## Sr₂LaFe₂RuO₉ (P-3m1, #164)
MACE-MPA-0 (machine-learned potential) results
remark: doubtful: the cell and its end members may not have kept one structure
energy relative to the composition-weighted average of Sr₂LaFe₃O₉ and Sr₂LaRu₃O₉ in their P-3m1 forms: -70.95 meV per atom